Computed values

Q: What does PET-OMat-S (machine-learned potential) give for VP4 (C2/m)?
A: The lowest optical phonon at the zone centre (negative if imaginary) is 168.8 cm⁻¹.

Task: estimate the DFT (r2SCAN) result for AgCuFr2O4 (Amm2).
Answer: lowest optical phonon at the zone centre (negative if imaginary) 42.38 cm⁻¹

Q: What does DFT (PBEsol) give for double perovskite TaLa2NaO6 (uniaxial strain ε = +3% along [100])?
A: The lowest optical phonon at the zone centre (negative if imaginary) is 52.90 cm⁻¹, the mean electronic relative permittivity is 4.570 and the long-wavelength refractive index (mean over directions) is 2.138.

Q: What does PET-OMat-S (machine-learned potential) give for LaNiGe (P4/nmm)?
A: The lowest optical phonon at the zone centre (negative if imaginary) is 55.39 cm⁻¹.

Task: estimate the hybrid DFT (HSE06) result for SnAu2BaO2Se2 (C2).
Answer: lowest optical phonon at the zone centre (negative if imaginary) 29.58 cm⁻¹

Task: estimate the SevenNet-l3i5 (machine-learned potential) result for Zn6RuCa2 (P-3m1).
Answer: lowest optical phonon at the zone centre (negative if imaginary) 80.35 cm⁻¹

Q: What does DFT (PBEsol) give for ordered Cs0.5Na0.5InSi (P4mm)?
A: The lowest optical phonon at the zone centre (negative if imaginary) is 44.31 cm⁻¹.

Q: What does DFT (r2SCAN) give for Ga6InP7 (R3m) (external pressure of 6 GPa)?
A: The lowest optical phonon at the zone centre (negative if imaginary) is 40.32 cm⁻¹, the mean electronic relative permittivity is 9.173 and the long-wavelength refractive index (mean over directions) is 3.029.

Q: What does hybrid DFT (HSE06) give for rock-salt scandium monoselenide ((110) in-plane biaxial strain of -0.75%)?
A: The lowest optical phonon at the zone centre (negative if imaginary) is 247.4 cm⁻¹.

Task: estimate the GFN1-xTB (tight binding) result for 3R-NbS2 (R3m) (-1% biaxial strain in the (0001) plane) (remark: doubtful: it relaxed to a cell whose proportions differ from the given one's by over 8%).
Answer: lowest optical phonon at the zone centre (negative if imaginary) 157.4 cm⁻¹

Task: estimate the DFT (PBEsol) result for Ba4N2FI (R-3m).
Answer: lowest optical phonon at the zone centre (negative if imaginary) 21.48 cm⁻¹

Q: What does DFT (r2SCAN) give for HfScAg8 (P4/m)?
A: The lowest optical phonon at the zone centre (negative if imaginary) is 80.23 cm⁻¹.

Task: estimate the hybrid DFT (HSE06) result for InPdTiMg (P4mm).
Answer: lowest optical phonon at the zone centre (negative if imaginary) 84.63 cm⁻¹

Q: What does DFT (r2SCAN) give for GaW2C (R3m)?
A: The lowest optical phonon at the zone centre (negative if imaginary) is 88.21 cm⁻¹.

Task: estimate the PET-MAD-S 1.6 (machine-learned potential) result for CuZnTeF (P4/nmm).
Answer: lowest optical phonon at the zone centre (negative if imaginary) -43.53 cm⁻¹

Q: What does DFT (PBEsol) give for PtNiCo2Zr8 (P422)?
A: The lowest optical phonon at the zone centre (negative if imaginary) is 77.22 cm⁻¹.

Q: What does DFT (PBEsol) give for GaAl2Zn6V3 (C2/m) ((001) in-plane biaxial strain of -0.75%)?
A: The lowest optical phonon at the zone centre (negative if imaginary) is 122.2 cm⁻¹.

Q: What does PET-OMat-S (machine-learned potential) give for B2 CoTi (Pm-3m) (+2.25% shear, axes [001] and [110])?
A: The lowest optical phonon at the zone centre (negative if imaginary) is 212.3 cm⁻¹.

Q: What does hybrid DFT (HSE06) give for ReIr5 (Cmmm) (+3% biaxial strain in the (001) plane, other dimensions held)?
A: The lowest optical phonon at the zone centre (negative if imaginary) is -34.09 cm⁻¹.

Task: estimate the PET-MAD-S 1.6 (machine-learned potential) result for ZnBe3S3Te (R3m).
Answer: lowest optical phonon at the zone centre (negative if imaginary) 113.5 cm⁻¹

Task: estimate the DFT (r2SCAN) result for Mg3Zn2Cu (Cmmm) (on the lattice of Mg3Au2Cu).
Answer: lowest optical phonon at the zone centre (negative if imaginary) 32.09 cm⁻¹

Q: What does PET-OMat-S (machine-learned potential) give for GaTi2N (R-3m) (+1.5% shear, axes [1-100] and [0001])?
A: The lowest optical phonon at the zone centre (negative if imaginary) is 126.0 cm⁻¹.

Task: estimate the hybrid DFT (HSE06) result for potassium metaniobate (KNbO3) (P4mm) (under uniaxial strain of +2% in the [001] direction, other dimensions fixed).
Answer: lowest optical phonon at the zone centre (negative if imaginary) -100.9 cm⁻¹

Q: What does DFT (PBEsol) give for Pb3Au6Nb2Ta (Cmmm)?
A: The lowest optical phonon at the zone centre (negative if imaginary) is 20.06 cm⁻¹.